Computed values

1. a-In–Ga–Zn–O with cation ratio In:Ga:Zn = 5:1:3, O atom (bonded to 1 Ga and 3 Zn; 3.43 Å from the defect) at interstitial H (charge -1; as a hydroxyl; nearest metals Zn at 2.6 Å, In at 2.6 Å, Ga at 2.6 Å, Zn at 2.6 Å and Ga at 2.7 Å): LAK on r2SCAN geometries (remark: such values missed their lab check; a learned potential made the glass; it may ionize in a larger cell; metals trap two of the electrons, and in HSE06 such forms are almost never as stable as charge +1; includes a lasting rearrangement of the glass) ¹⁷O C_Q 3.00 MHz
2. a-In–Ga–Zn–O with cation ratio In:Ga:Zn = 1:1:2, O atom (bonded to 1 Ga and 2 Zn; 2.69 Å from the defect) at an O vacancy holding one H (charge -1; as H on metal; the missing O was bonded to 1 In, 1 Ga and 2 Zn; nearest metals In at 1.6 Å, Ga at 1.6 Å, Zn at 2.5 Å, Ga at 2.9 Å and Zn at 2.9 Å): HSE06 on r2SCAN geometries (remark: such values missed their lab check; a learned potential made the glass; metals trap two of the electrons, and in HSE06 such forms are almost never as stable as charge +1) ¹⁷O C_Q -3.47 MHz
3. amorphous Ga-Zn oxide (Ga:Zn = 5:1), O atom (bonded to 3 Ga; 3.18 Å from the defect) at interstitial H (charge +1; as a hydroxyl; nearest metals Ga at 2.4 Å, Ga at 2.5 Å, Ga at 2.9 Å, Ga at 3.1 Å and Zn at 3.3 Å): LAK on r2SCAN geometries (remark: such values missed their lab check; a learned potential made the glass) ¹⁷O C_Q 4.27 MHz
4. a-In–Ga–Zn–O with cation ratio In:Ga:Zn = 2:1:2, O atom (bonded to 2 Ga and 2 Zn at 1.91 to 2.16 Å), quenched sample no. 7, free of defects: r2SCAN with semicore states (remark: such values missed their lab check; a learned potential made the glass) ¹⁷O C_Q 1.66 MHz
5. a-InGaZnO₄, O atom (bonded to 1 In, 1 Ga and 1 Zn; 2.62 Å from the defect) at an O vacancy with one H 4.1 Å away (charge -1; as H on metal; the missing O was bonded to 2 Ga and 1 Zn; the metals nearest to the vacant site are In at 2.0 Å, In at 2.1 Å, In at 2.4 Å, Ga at 2.8 Å and Ga at 3.5 Å): r²SCAN (remark: such values missed their lab check; a learned potential made the glass; it may ionize in a larger cell; metals trap two of the electrons, and in HSE06 such forms are almost never as stable as charge +1) ¹⁷O C_Q 6.16 MHz, EFG tensor asymmetry 0.20
6. amorphous In-Ga-Zn oxide (In:Ga:Zn = 1:2:1), O atom (bonded to 2 In and 1 Zn; to 3 In and 1 Zn without the defect; 3.76 Å from the defect) at interstitial H (charge -1; as a hydroxyl; nearest metals In at 2.6 Å, In at 2.6 Å, Ga at 2.7 Å, Ga at 2.8 Å and Ga at 3.0 Å): LAK on r2SCAN geometries (remark: such values missed their lab check; a learned potential made the glass; metals trap two of the electrons, and in HSE06 such forms are almost never as stable as charge +1; includes a lasting rearrangement of the glass) ¹⁷O C_Q 5.03 MHz
7. a-In–Ga–Zn–O with cation ratio In:Ga:Zn = 1:3:6, O atom (bonded to 1 Ga and 2 Zn at 1.85 to 1.96 Å), quenched sample no. 7, free of defects: LAK on r2SCAN geometries (remark: such values missed their lab check; a learned potential made the glass) ¹⁷O C_Q 5.05 MHz
8. non-crystalline In-Ga oxide of metal composition In:Ga = 1:5, O atom (bonded to 3 Ga; 3.01 Å from the defect) at an O vacancy holding one H (charge -1; as H on metal; the missing O was bonded to 4 Ga; nearest metals Ga at 1.4 Å, Ga at 1.8 Å, Ga at 2.3 Å, Ga at 2.5 Å and Ga at 3.3 Å): HSE06 on r2SCAN geometries (remark: such values missed their lab check; a learned potential made the glass; it may ionize in a larger cell; metals trap two of the electrons, and in HSE06 such forms are almost never as stable as charge +1) ¹⁷O C_Q 5.10 MHz
9. non-crystalline Ga-Zn oxide of metal composition Ga:Zn = 2:1, O atom (bonded to 2 Ga and 1 Zn; 2.85 Å from the defect) at interstitial H (charge -1; as a hydroxyl; nearest metals Ga at 2.4 Å, Zn at 2.6 Å, Zn at 2.7 Å, Zn at 3.1 Å and Ga at 3.2 Å): r²SCAN (remark: such values missed their lab check; a learned potential made the glass; metals trap two of the electrons; the sign means little, as η is near 1) ¹⁷O C_Q 4.88 MHz, EFG tensor asymmetry 0.90
10. non-crystalline In-Zn oxide of metal composition In:Zn = 2:1, O atom (bonded to 3 In and 1 Zn; 2.92 Å from the defect) at an O vacancy (charge +2; the missing O was bonded to 4 In; nearest metals In at 2.3 Å, In at 2.4 Å, In at 2.5 Å, In at 2.8 Å and Zn at 3.4 Å): LAK on r2SCAN geometries (remark: such values missed their lab check; a learned potential made the glass; the sign means little, as η is near 1) ¹⁷O C_Q 2.89 MHz
11. amorphous In-Ga oxide (In:Ga = 2:1), O atom (bonded to 1 In and 3 Ga; to 3 Ga without the defect; 3.87 Å from the defect) at an O vacancy holding two H (charge 0; as two H on metals; the missing O was bonded to 2 In and 2 Ga; nearest metals In at 1.9 Å, Ga at 2.1 Å, In at 2.1 Å, Ga at 2.9 Å and Ga at 3.4 Å): LAK on r2SCAN geometries (remark: such values missed their lab check; a learned potential made the glass; includes a lasting rearrangement of the glass) ¹⁷O C_Q 3.21 MHz
12. amorphous In-Zn oxide (In:Zn = 1:3), O atom (bonded to 1 In and 3 Zn; 3.18 Å from the defect) at an O vacancy holding one H (charge -1; as H on metal; the missing O was bonded to 1 In and 3 Zn; nearest metals Zn at 1.9 Å, Zn at 2.0 Å, Zn at 2.1 Å, In at 2.2 Å and Zn at 3.1 Å): HSE06 on r2SCAN geometries (remark: such values missed their lab check; a learned potential made the glass; it may ionize in a larger cell; metals trap two of the electrons, and in HSE06 such forms are almost never as stable as charge +1; the sign means little, as η is near 1) ¹⁷O C_Q -1.09 MHz
13. amorphous Ga2O3, O atom (bonded to 3 Ga; 1.96 Å from the defect) at an O vacancy holding one H (charge +1; as H on metal; the missing O was bonded to 3 Ga; nearest metals Ga at 1.7 Å, Ga at 2.1 Å, Ga at 2.3 Å, Ga at 3.3 Å and Ga at 3.3 Å): HSE06 on r2SCAN geometries (remark: such values missed their lab check; a learned potential made the glass) ¹⁷O C_Q 5.18 MHz
14. a-In–Ga–Zn–O with cation ratio In:Ga:Zn = 5:1:6, O atom (bonded to 2 In and 2 Zn at 2.00 to 2.10 Å), quenched sample no. 5, free of defects: LAK on r2SCAN geometries (remark: such values missed their lab check; a learned potential made the glass) ¹⁷O C_Q 2.90 MHz
15. amorphous In-Ga-Zn oxide (In:Ga:Zn = 2:3:1), O atom (bonded to 3 Ga; 2.45 Å from the defect) at an O vacancy (charge 0; the missing O was bonded to 2 Ga and 1 Zn; nearest metals Ga at 0.9 Å, Ga at 2.0 Å, Zn at 2.2 Å, Zn at 2.9 Å and Ga at 3.2 Å): r²SCAN (remark: such values missed their lab check; a learned potential made the glass; includes a lasting rearrangement of the glass) ¹⁷O C_Q 5.35 MHz, EFG tensor asymmetry 0.52
16. non-crystalline In-Ga oxide of metal composition In:Ga = 1:2, O atom (bonded to 2 In and 1 Ga at 1.91 to 2.23 Å), quenched sample no. 7, free of defects: LAK on r2SCAN geometries (remark: such values missed their lab check; a learned potential made the glass) ¹⁷O C_Q -2.53 MHz
17. a-In–Ga–Zn–O with cation ratio In:Ga:Zn = 2:1:1, O atom (bonded to 2 In, 1 Ga and 1 Zn; 2.57 Å from the defect) at an O vacancy holding one H (charge -1; as H on metal; the missing O was bonded to 1 In, 1 Ga and 1 Zn; nearest metals Ga at 1.5 Å, In at 1.9 Å, Zn at 2.4 Å, Ga at 3.4 Å and Ga at 3.6 Å): r²SCAN (remark: such values missed their lab check; a learned potential made the glass; it may ionize in a larger cell; metals trap two of the electrons, and in HSE06 such forms are almost never as stable as charge +1) ¹⁷O C_Q -2.38 MHz, EFG tensor asymmetry 0.53
18. a-In–Ga–Zn–O with cation ratio In:Ga:Zn = 10:1:1, O atom (bonded to 4 In at 2.10 to 2.28 Å), quenched sample no. 7, free of defects: LAK on r2SCAN geometries (remark: such values missed their lab check; a learned potential made the glass) ¹⁷O C_Q 1.46 MHz
19. a-In–Ga–Zn–O with cation ratio In:Ga:Zn = 2:1:3, O atom (bonded to 1 Ga and 4 Zn at 1.85 to 2.41 Å), quenched sample no. 4, free of defects: LAK on r2SCAN geometries (remark: such values missed their lab check; a learned potential made the glass) ¹⁷O C_Q -1.50 MHz
20. a-In–Ga–Zn–O with cation ratio In:Ga:Zn = 3:2:1, O atom (bonded to 2 In and 1 Ga at 1.84 to 2.16 Å), quenched sample no. 4, free of defects: LAK on r2SCAN geometries (remark: such values missed their lab check; a learned potential made the glass) ¹⁷O C_Q 3.42 MHz
21. non-crystalline In-Zn oxide of metal composition In:Zn = 1:1, O atom (bonded to 2 In and 2 Zn; 3.12 Å from the defect) at an O vacancy holding one H (charge -1; as H on metal; the missing O was bonded to 1 In and 2 Zn; nearest metals Zn at 1.7 Å, In at 1.9 Å, Zn at 2.0 Å, Zn at 3.1 Å and Zn at 3.4 Å): LAK on r2SCAN geometries (remark: such values missed their lab check; a learned potential made the glass; it may ionize in a larger cell; metals trap two of the electrons, and in HSE06 such forms are almost never as stable as charge +1) ¹⁷O C_Q 2.35 MHz
22. amorphous Ga-Zn oxide (Ga:Zn = 1:2), O atom (bonded to 2 Ga and 1 Zn at 1.86 to 2.10 Å), defect-free, quenched sample 6: LAK on r2SCAN geometries (remark: such values missed their lab check; a learned potential made the glass) ¹⁷O C_Q 5.88 MHz
23. a-In₂O₃, O atom (bonded to 3 In; 1.67 Å from the defect) at interstitial H (charge -1; as a hydroxyl; nearest metals In at 2.5 Å, In at 2.6 Å, In at 2.8 Å, In at 2.8 Å and In at 3.0 Å): LAK on r2SCAN geometries (remark: such values missed their lab check; a learned potential made the glass; it may ionize in a larger cell; metals trap two of the electrons, and in HSE06 such forms are almost never as stable as charge +1; includes a lasting rearrangement of the glass) ¹⁷O C_Q 3.15 MHz
24. a-In–Ga–Zn–O with cation ratio In:Ga:Zn = 1:3:2, O atom (bonded to 3 Ga; 3.88 Å from the defect) at interstitial H (charge +1; as a hydroxyl; nearest metals Zn at 2.3 Å, Ga at 2.3 Å, Zn at 2.8 Å, Ga at 2.9 Å and Ga at 3.0 Å): HSE06 on r2SCAN geometries (remark: such values missed their lab check; a learned potential made the glass; includes a lasting rearrangement of the glass) ¹⁷O C_Q 4.84 MHz
25. a-In–Ga–Zn–O with cation ratio In:Ga:Zn = 3:1:1, O atom (bonded to 2 In, 1 Ga and 1 Zn; 3.60 Å from the defect) at an O vacancy (charge +2; the missing O was bonded to 1 In and 2 Ga; nearest metals Ga at 2.1 Å, Ga at 2.2 Å, In at 2.8 Å, In at 3.4 Å and In at 3.5 Å): LAK on r2SCAN geometries (remark: such values missed their lab check; a learned potential made the glass) ¹⁷O C_Q 3.49 MHz
26. amorphous In-Zn oxide (In:Zn = 1:5), O atom (bonded to 4 Zn; 3.90 Å from the defect) at interstitial H (charge -1; as H on metal; nearest metals Zn at 1.6 Å, Zn at 1.9 Å, Zn at 2.1 Å, Zn at 3.0 Å and Zn at 3.1 Å): HSE06 on r2SCAN geometries (remark: such values missed their lab check; a learned potential made the glass; usually not the lowest form at this charge) ¹⁷O C_Q 1.47 MHz
27. non-crystalline In-Ga oxide of metal composition In:Ga = 3:1, O atom (bonded to 3 In; 2.56 Å from the defect) at interstitial H (charge -1; as H on metal; nearest metals In at 1.8 Å, In at 1.9 Å, In at 3.0 Å, In at 3.1 Å and In at 3.1 Å): LAK on r2SCAN geometries (remark: such values missed their lab check; a learned potential made the glass; usually not the lowest form at this charge) ¹⁷O C_Q 2.53 MHz
28. a-In–Ga–Zn–O with cation ratio In:Ga:Zn = 4:1:1, O atom (bonded to 3 In and 1 Ga; 3.12 Å from the defect) at an O vacancy holding one H (charge +1; as H on metal; the missing O was bonded to 3 In; nearest metals In at 2.1 Å, In at 2.3 Å, In at 2.5 Å, In at 3.1 Å and In at 3.2 Å): HSE06 on r2SCAN geometries (remark: such values missed their lab check; a learned potential made the glass; the sign means little, as η is near 1) ¹⁷O C_Q -2.00 MHz
29. a-In–Ga–Zn–O with cation ratio In:Ga:Zn = 1:4:1, O atom (bonded to 1 In and 2 Ga; 3.73 Å from the defect) at interstitial H (charge -1; as a hydroxyl; nearest metals Ga at 2.4 Å, Zn at 2.5 Å, Ga at 2.8 Å, In at 2.8 Å and Zn at 3.0 Å): HSE06 on r2SCAN geometries (remark: such values missed their lab check; a learned potential made the glass; metals trap two of the electrons, and in HSE06 such forms are almost never as stable as charge +1) ¹⁷O C_Q 5.48 MHz
30. non-crystalline In-Zn oxide of metal composition In:Zn = 1:2, O atom (bonded to 1 In and 3 Zn; 2.96 Å from the defect) at an O vacancy with one H 2.6 Å away (charge -1; as H on metal; the missing O was bonded to 2 In and 1 Zn; the metals nearest to the vacant site are Zn at 1.7 Å, In at 1.7 Å, In at 1.9 Å, In at 3.2 Å and Zn at 3.7 Å): HSE06 on r2SCAN geometries (remark: such values missed their lab check; a learned potential made the glass; metals trap two of the electrons, and in HSE06 such forms are almost never as stable as charge +1) ¹⁷O C_Q -2.72 MHz
31. non-crystalline In-Ga oxide of metal composition In:Ga = 1:1, O atom (bonded to 2 In and 1 Ga; 3.41 Å from the defect) at an O vacancy holding one H (charge +1; as H on metal; the missing O was bonded to 3 In and 1 Ga; nearest metals In at 2.0 Å, In at 2.1 Å, Ga at 2.4 Å, In at 2.6 Å and In at 3.8 Å): HSE06 on r2SCAN geometries (remark: such values missed their lab check; a learned potential made the glass) ¹⁷O C_Q 5.32 MHz
32. non-crystalline Ga-Zn oxide of metal composition Ga:Zn = 1:1, O atom (bonded to 1 Ga and 2 Zn; 2.84 Å from the defect) at an O vacancy holding one H (charge +1; as H on metal; the missing O was bonded to 1 Ga and 3 Zn; nearest metals Zn at 2.0 Å, Zn at 2.0 Å, Ga at 2.1 Å, Zn at 2.1 Å and Ga at 3.2 Å): r²SCAN (remark: such values missed their lab check; a learned potential made the glass) ¹⁷O C_Q 4.29 MHz, EFG tensor asymmetry 0.72